Simulation summary

DFT (r2SCAN) predicts that CrMoW6 (space group P4/mmm) has a states at the Fermi level of 0.50 per eV per atom. DFT (r2SCAN) gives NiCrCaP2 (space group I-4m2) a permittivity at 633 nm (ε1) of 5.1 and a permittivity at 633 nm (ε2) of 15.